Simulation summary

[DD-PBE0] (O2)_i in amorphous In–Ga–Zn–O (In:Ga:Zn = 3:1:2), void-adjacent site where it sits as triplet O2 in charge state 0, neither O bonded to a metal (remark: a learned potential made the glass; not checked against measurements, and a related check on crystals missed; one site in one model; includes a lasting rearrangement of the glass): (0/2-) level's depth below the conduction band minimum = 0.58 eV, (-/2-) level's depth below the conduction band minimum = 0.89 eV